| compound | symmetry | case | functional | remark | result |
|---|---|---|---|---|---|
| VSi2 | No. 180 | random substitution of vanadium by silicon, 5.8 defects per 100 lattice sites, i.e. 17% of the V sublattice, static lattice, directionally averaged | PBEsol + Kubo-Greenwood | not checked against measurements; the host has few or slow carriers, so it may be off severalfold | ρ_res 178 μΩ·cm; specific residual resistivity of the defects ρ0/c 31 μΩ cm per % of sites |
| Ag_ad on free-standing ML h-BN | - | - | dielectric-dependent range-separated hybrid r²SCAN | the conduction band edge is a weakly bound state; such values missed their lab check | (1+/0) CTL below the CBM 5.39 eV |
| HfO2:La (Pca2₁, 6.25% cation-site substitution, 1.56% of O sites vacant for charge balance) | - | (001) film, biaxial strain ε = +2%, one quasi-random cation arrangement in a Hf30La2O63 cell | HSE06 on r²SCAN+rVV10 geometries | not checked against measurements | computed Eg (counting any defect levels) 5.01 eV |
| wurtzite AlN | P63mc | interstitial O, charge +1, 1 unpaired electron | PBEsol (partly with r²SCAN force constants) + T-matrix | not checked against measurements; the defect's scattering is probably a little low; a weak resonance can come from the cell's size; leaves out scattering by the defect's spin or reorientation | resonant frequency of phonon–defect scattering 4.8 THz |
| IrAl | Pm-3m | free-standing 1.95 nm thick (100) film, 13 atomic layers, both faces Al-terminated | PBEsol on rescaled r²SCAN geometries | the relaxation wasn't fully converged | density of states at the Fermi level 0.375 states/(eV atom) |
| reaction step Ta(NH2)F5(ad) → Ta(HF)(NH)F4(ad) over ε-TaN(10-11) with nitrogen termination | - | - | harmonic transition-state theory on RPBE//rev-vdW-DF2 | a bond is so stretched that an adsorbate may be little more than its pieces; the barrier may be far too high, as the path may not begin at the reactant's lowest pose; only an estimate, as no saddle converged | log10 kf(200 °C) in s⁻¹ 4.1; log10 kf(300 °C) in s⁻¹ 5.7; log10 kf(400 °C) in s⁻¹ 6.7; log10(k_rev/s⁻¹) at 300 °C 5.3 |
| dissociative ionization of gas-phase SbCl5 by electron impact to give SbCl4⁺ + Cl + 2e⁻ | - | - | B2GP-PLYP-D3(BJ)//ωB97X-D3(BJ) | not checked against measurements | Eth (thermochemical, 0 K) 10.54 eV |
| LiRh3 | Imm2 | r2SCAN structure, axes a < c < b | r²SCAN + SOC | - | G/A (ballistic) across (001) 1.01 ×10¹⁵ S/m²; G/A (ballistic) across (100) 1.38 ×10¹⁵ S/m²; G/A (ballistic) across (010) 0.768 ×10¹⁵ S/m²; G/A (ballistic) across (110) 1.36 ×10¹⁵ S/m²; G/A (ballistic) across (101) 1.30 ×10¹⁵ S/m²; G/A (ballistic) across (011) 0.997 ×10¹⁵ S/m² |
| indium gallium oxide (amorphous, 1 In per 2 Ga) | - | O atom (bonded to 1 In and 2 Ga; to 2 In and 2 Ga without the defect; 3.05 Å from the defect) at an O vacancy holding one H (charge +1; as H on metal; the missing O was bonded to 4 In; nearest metals In at 2.1 Å, In at 2.2 Å, In at 2.3 Å, Ga at 3.3 Å and In at 3.6 Å) | r2SCAN meta-GGA | not checked against measurements; a learned potential made the glass; without the cell's charged background, about 0.2 eV higher per unit of positive charge; with the core hole its sign may differ | initial-state ΔBE(O 1s) vs. the O mean in the defect-free film 0.08 eV; O 1s binding energy shift in the initial-state approximation, relative to the same atom without the defect -0.26 eV |
| gas-phase dissociation Si(nPr)(OMe)⁻ → Si(OMe)⁻ + nPr | - | - | ωB97M-V//ωB97X-D3(BJ) | not checked against measurements | dissociation energy at 0 K 2.73 eV |
| [Ir(NH3)3(H2O)3]⁴⁺ in aqueous solution | - | spin-1/2 octahedral complex | B3LYP-D4/C-PCM with 12 explicit outer waters | a ligand is largely a radical, so the oxidation state is only formal | dav(Ir–N_ammine) 2.065 Å; d_avg(Ir–OH₂) 2.109 Å; number of solute–H···OH₂ hydrogen bonds to the outer waters 8; nHB accepted from outer-shell waters 1 |
| a single Pd adatom on two layers of pseudomorphic Pd on Ru(0001) | - | - | transition-state theory on PBEsol with r²SCAN+rVV10's prefactor | not checked against measurements; the added element's arrangement is assumed | adatom hop rate per path along the easy diffusion direction at 25 °C 2e+10 s⁻¹; adatom hop rate per path along the easy diffusion direction at 100 °C 5e+10 s⁻¹ |
| bare amorphous InGaZnO4 | - | C atom (bonded to 3 H and Al; one of 2 alike) of intact adsorbed AlMe2Cl, coverage 0.86 per nm² | PBEsol ΔSCF on r²SCAN+rVV10 geometries | not checked against measurements; one small patch, and a learned potential made the glass; at best metastable, as a reacted form is lower | C 1s XPS chemical shift vs. gas-phase Al(CH3)2Cl (its C bonded to 3 H and Al) -0.95 eV |
| HfSi | No. 62 | hafnium vacancy | PBEsol + defect scattering theory | not checked against measurements; only the initial slope, as a whole at.% may add far less; spin-orbit coupling would change it | isotropic average of the dilute-limit defect resistivity per at.% 84.9 μΩ cm per at.% |
| gas-phase dissociation IrCp(SMe2) → Ir(SMe2) + Cp | - | - | ωB97M-V//ωB97X-D3(BJ) | not checked against measurements; a ground state's spin is unsure | energy required to break the bond at T = 0 K 3.41 eV |
| F occupying the oxygen site in amorphous 1:4:1 In-Ga-Zn oxide | - | +1 charge state, F as fluoride coordinated to Ga (2.00 Å) and Zn (2.01 Å) | r2SCAN meta-GGA | a learned potential made the glass | highest harmonic frequency from a partial Hessian of the defect atoms only 367 1/cm; net Bader charge of that fluorine atom -0.80 e |